Computed values

We ran DFT-PBE on a tetragonal Si2CGe(100) slab [P-4m2] (12.2 Å thick film) and found that its work function Φ is 4.30 eV.
We ran DFT-PBEsol on a L12 Fe3Pt(111) slab (4.2 Å thick film) and found that its work function Φ is 4.90 eV.
We ran rVV10 on a 2D form of monoclinic TaSnSe4 (tantalum tin selenide) [P2/m] (2 ML) and found that its work function Φ is 5.40 eV.
When the (010) surface plane of orthorhombic CrTiZrN3 (chromium titanium zirconium nitride) [Imm2] (8.8 Å thick film) is calculated with DFT-PBE, the work function Φ is 3.05 eV.